Calculated properties

When the aqueous cleavage of the Si-O bond of Si(CH3)-O at a corner of the cage Si4O6, whose other corners bear H (a cluster model of a low-k organosilicate) by HF2⁻ (associative pathway, 3 additional explicit waters, etchant concentration 1 mol/L) is calculated with ωB97M-V/SMD//B3LYP-D4 (remark: this method missed its lab check), the Gibbs energy of the reactant complex relative to the separated reactants (25 °C) is 31.3 kJ/mol, the Gibbs energy of the first transition state relative to the separated reactants (Si-F forms, 25 °C) is 45.2 kJ/mol, the Gibbs energy of the intermediate relative to the separated reactants (adduct, 25 °C) is 31.1 kJ/mol, the Gibbs energy of the second transition state relative to the separated reactants (Si-O breaks and 2 H transfers, 25 °C) is 38.7 kJ/mol and the Gibbs energy of the product complex relative to the separated reactants (25 °C) is -41.4 kJ/mol.
When the splitting of surface-bound SiCl into adsorbed chlorine and silicon atoms on Ru(0001) is calculated with rev-vdW-DF2, the Si-Cl distance in the transition state (breaking bond) is 2.53 Å, the magnitude of the transition state's imaginary frequency (rigid slab) is 101 cm-1, the net Bader charge on the adsorbate in the transition state is 0.10 e and the zero-point correction to the forward barrier is -0.02 eV.